DFT results

Task: estimate the DFT (r2SCAN) result for Pb5Se4Te(010) in Immm (9.3 Å film).
Answer: surface energy 0.3 J m⁻²

Task: estimate the DFT (PBEsol) result for NaInSi2O6 clinopyroxene(001) (10.3 Å film).
Answer: surface energy 1.2 J m⁻²

Q: What does EAM (force field) give for the (110) surface of Zr-Pt-Ag compound Zr4PtAg in P4/mmm (9.4 Å film)?
A: The surface energy is 1.4 J m⁻².

Task: estimate the SevenNet-l3i5 (machine-learned potential) result for the (110) surface of Mg-Nb-Co compound MgNbCo2 in P4/mmm (4.3 Å film).
Answer: surface energy 1.4 J m⁻²

Q: What does DFT (PBEsol) give for the (110) surface of Rh-Pt-Ni-Al compound RhPtNiAl3 in P4mm (4.1 Å film)?
A: The surface energy is 1.8 J m⁻².

Task: estimate the HSE12s result for the (100) surface of HfTaC2 (hafnium tantalum carbide) in P4/nmm (6.4 Å film) (remark: doubtful: it includes the strain energy of another functional's geometry).
Answer: surface energy 3.8 J m⁻²

Task: estimate the hybrid DFT (HSE06) result for the (10-10) surface of Sr-Mg-Ag-Sn compound SrMg2Ag2Sn2 in R-3m (5.4 Å film) (remark: doubtful: it includes the strain energy of another functional's geometry).
Answer: surface energy 0.8 J m⁻²

Task: estimate the hybrid DFT (HSE06) result for the (010) surface of LiVF6 (lithium vanadium fluoride) in C2/m (10.8 Å film).
Answer: surface energy 0.1 J m⁻²